First-principles data

With PBEsol, we obtain for brookite TiO2 with 3 Ge for Ti in 8 formula units (one quasi-random cell, stress-free) (remark: the same calculation in r2SCAN+rVV10 missed its lab check; these methods wrongly put other TiO2 phases below rutile; the brookite cell's phonons weren't tested) an E − E_rutile of 8.8 meV per formula unit. Calculations on an O atom (of a hydroxyl; neighbours Zn at 2.02 Å (which has 4 O), In at 2.13 Å (5 O), In at 2.52 Å (6 O); H at 1.014 Å; 1.01 Å from the defect) at interstitial H (charge +1; as a hydroxyl; nearest metals Zn at 2.5 Å, In at 2.5 Å, Ga at 2.6 Å, Zn at 2.7 Å and Zn at 3.0 Å) in amorphous phase of In-Ga-Zn-O with 5:1:6 cation stoichiometry (convolved with a 1 eV broadening function, energies calibrated on the observed peak of ZnO) with r2SCAN with a full core hole (remark: not checked against measurements; a learned potential made the glass; includes a lasting rearrangement of the glass) yield an O K-edge absorption cross section at the 1st of 2 peaks of 0.58 Mb and an O K-edge XAS peak cross-section (peak 2 of 2) of 1.49 Mb.